Computed values

Formula	Case	Functional	Remark	Result
Si3N4-capped fcc Ir(111) with a thin, melt-quenched cap	layer of 48 atoms per nm², mean of 2 samples, 102 Å² surface cell	r2SCAN + Boltzmann transport	this method missed its lab check; a learned potential made the layer	diffuse scattering fraction 1 - p (0 for specular scattering) 0.807; Δρ·d per surface, thick-film limit 4.73 μΩ cm nm
Os2Al3-type Ru2Al3(110) + 1 adsorbed F atom per cell	155 Å² surface cell	LAK + Boltzmann transport	the same calculation in r2SCAN missed its lab check on pure metals	diffuse scattering fraction 1 - p (0 for specular scattering) 0.553; excess resistivity × film thickness per surface, thick-film limit, mean over current directions 28.36 μΩ cm nm; dρ/d(1/t) per surface in the thick-film limit, J ∥ [1-10] 19.37 μΩ cm nm; dρ/d(1/t) per surface in the thick-film limit, J ∥ [001] 37.37 μΩ cm nm; defect cross-section for diffuse scattering 22.7 Å²; defect contribution to resistivity times film thickness, relative to the clean surface and normalized to 1 defect/nm² 11.62 μΩ cm nm
C54 TiSi2(001) under a thin melt-quenched SiO2 layer deposited with about 4 extra O atoms per nm²	layer of 42 atoms per nm², mean of 2 samples, 157 Å² surface cell, with a the shortest axis and c the longest	PBEsol + Boltzmann transport	the same calculation in r2SCAN missed its lab check on pure metals; a learned potential made the layer; the bare face reconstructs in this cell	diffuse scattering fraction 1 - p (0 for specular scattering) 0.822; excess resistivity × film thickness per surface, thick-film limit, mean over current directions 13.55 μΩ cm nm; dρ/d(1/t) per surface in the thick-film limit, J ∥ [100] 15.43 μΩ cm nm; dρ/d(1/t) per surface in the thick-film limit, J ∥ [010] 11.67 μΩ cm nm
Si-terminated C54 TiSi2(010) with a flat, clean surface	cut with its top layer 0.72 Å above the next (Ti) layer, primitive surface cell, with a the shortest axis and c the longest	LAK + Boltzmann transport	the same calculation in r2SCAN missed its lab check on pure metals; the bare face reconstructs in a wider cell	diffuse scattering fraction 1 - p (0 for specular scattering) 0.265; excess resistivity × film thickness per surface, thick-film limit, mean over current directions 5.14 μΩ cm nm; dρ/d(1/t) per surface in the thick-film limit, J ∥ [100] 1.76 μΩ cm nm; dρ/d(1/t) per surface in the thick-film limit, J ∥ [001] 8.59 μΩ cm nm; diffuse scattering fraction 1 - p before relaxation (0 for specular scattering) 0.187; slope of film resistivity versus inverse thickness per surface, thick-film limit, if surface scattering were fully diffuse 19.37 μΩ cm nm
fcc Cu(100) with one adsorbed Cu atom per cell	102 Å² surface cell	LAK + Boltzmann transport	the same calculation in r2SCAN missed its lab check	diffuse scattering fraction 1 - p (0 for specular scattering) 0.152; Δρ·d per surface, thick-film limit 1.73 μΩ cm nm; defect cross-section for diffuse scattering 14.8 Å²; defect contribution to resistivity times film thickness, relative to the clean surface and normalized to 1 defect/nm² 1.69 μΩ cm nm
fcc Al(100) surface with one Cl adatom per surface cell	128 Å² surface cell	r2SCAN + Boltzmann transport	this method missed its lab check	diffuse scattering fraction 1 - p (0 for specular scattering) 0.133; Δρ·d per surface, thick-film limit 1.50 μΩ cm nm; defect cross-section for diffuse scattering 7.5 Å²; defect contribution to resistivity times film thickness, relative to the clean surface and normalized to 1 defect/nm² 0.85 μΩ cm nm
MnP-type PdSi with its (010) face coated by a thin layer of melt-quenched SiO2	layer of 39 atoms per nm², mean of 2 samples, 137 Å² surface cell	r2SCAN + Boltzmann transport	this method missed its lab check on pure metals; a learned potential made the layer	diffuse scattering fraction 1 - p (0 for specular scattering) 0.925; excess resistivity × film thickness per surface, thick-film limit, mean over current directions 21.25 μΩ cm nm; dρ/d(1/t) per surface in the thick-film limit, J ∥ [100] 16.21 μΩ cm nm; dρ/d(1/t) per surface in the thick-film limit, J ∥ [001] 26.30 μΩ cm nm
P-3m1 Pt2Al3(01-12) with a flat, clean surface	151 Å² surface cell	r2SCAN + Boltzmann transport	this method missed its lab check on pure metals	diffuse scattering fraction 1 - p (0 for specular scattering) 0.518; excess resistivity × film thickness per surface, thick-film limit, mean over current directions 14.97 μΩ cm nm; dρ/d(1/t) per surface in the thick-film limit, J ∥ [2-1-10] 2.77 μΩ cm nm; dρ/d(1/t) per surface in the thick-film limit, J ∥ [01-1-1] 27.35 μΩ cm nm; diffuse scattering fraction 1 - p before relaxation (0 for specular scattering) 0.507; slope of film resistivity versus inverse thickness per surface, thick-film limit, if surface scattering were fully diffuse 28.88 μΩ cm nm